Calculated properties

Task: estimate the harmonic transition-state theory on rev-vdW-DF2 result for the reaction HCOOH* → COOH* + H* on Rh(111) precovered with 6.0 CO per nm² (1.01 nm² cell) (remark: this method missed its lab check on clean surfaces' barriers).
Answer: log10 of the forward rate constant in s⁻¹ at 200 °C 7.0, log10 of the forward rate constant in s⁻¹ at 300 °C 7.8, log10 of the forward rate constant in s⁻¹ at 400 °C 8.3 and log10 of the reverse reaction rate per site in s⁻¹ at unit coverages and 300 °C 4.6

Task: estimate the DFT (PBEsol) result for a single Cu adatom on Cu(100) with 25% of the surface-layer atoms replaced by Co (remark: the added element's arrangement is assumed).
Answer: closest Cu separation at the diffusion saddle point (lowest-barrier hop) 2.27 Å, Δz from the clean surface's topmost atom, at the saddle point of the hop with the lowest activation energy 1.79 Å, Bader charge at the transition state of the lowest-barrier hop 0.02 e and magnitude of the adatom's Hirshfeld magnetic moment (spin only) at the easiest hop's transition state 0.00 μ_B

Q: What does optB88-vdW//rev-vdW-DF2 give for MoBr₄ adsorbed on the Mo(321) surface (remark: the same calculation in rev-vdW-DF2 missed its lab check on binding energies)?
A: The harmonic free energy of adsorption at 10 Pa and 200 °C is -5.03 eV, the harmonic free energy of adsorption at 10 Pa and 300 °C is -4.74 eV and the harmonic free energy of adsorption at 10 Pa and 400 °C is -4.46 eV.

Task: estimate the r²SCAN+rVV10 result for the reaction SiH3* → SiH2* + H* (decomposition of an adsorbed fragment; the group's H moves to a surface Si atom that is three or more bonds from its site, and its Si atom bonds to a surface Si atom that is two bonds from its site) at the two atoms of one dimer (Si-SiH3 and Si-H) on otherwise uncovered Si(001)-2×1 surface, one P atom buried just below the reacting site (surface cell area 2.36 nm²) (remark: not checked against measurements; a bare dimer is flat rather than buckled in some state).
Answer: energy of the products relative to the reactants -0.96 eV and ΔEr (product at best site found) -1.14 eV

Task: estimate the r2SCAN meta-GGA result for the complex formed by C incorporated on the N sublattice and O incorporated on the N sublattice in AlN (aluminium nitride) (energetically preferred configuration in each charge state) (remark: its two charges lie on unlike sites or axes; not checked against measurements).
Answer: (+/0) donor level above the valence band 0.70 eV, pressure coefficient of ε(+1/0) − EV 0 meV/GPa and d(EC − ET)/dp, +1/0 level 42 meV/GPa

Task: estimate the ωB97M-V//ωB97X-D3(BJ) result for the gas-phase dissociation C2F3Cl⁺ → CFCl⁺ + CF2 (parent molecule: chlorotrifluoroethylene) (remark: not checked against measurements).
Answer: ΔE_diss(0 K) 4.05 eV

Q: What does r²SCAN-D4//ωB97X-D3(BJ) give for the gas-phase ion-pair formation e⁻ + GaH(NMe3) → GaH⁻ + NMe3⁺ + e⁻ (remark: not checked against measurements)?
A: The minimum energy thermochemically required for the reaction at 0 K is 7.83 eV.

Task: estimate the DFT-LDA result for rutile TiO2 with 2 Sc for Ti and 1 O vacancy in 8 formula units (lowest arrangement found, (110) film at +2% biaxial strain, space group Imm2, the ideal rutile cell's axes a ≤ b, single domain at 0 K and fixed strain) (remark: the same calculation in r2SCAN+rVV10 missed its lab check; functionals disagree on whether it's polar; for one orientation of the dopants; undoped rutile TiO2 comes out much too soft).
Answer: cross-plane relative permittivity εr from the D–E chord between ±1 MV/cm 25.2, induced out-of-plane polarisation at a field of 1 MV/cm, in the stiffer sense 2.03 μC/cm² and energy stored per unit volume at a through-thickness field of 1 MV/cm of the stiffer polarity 0.99 J/cm³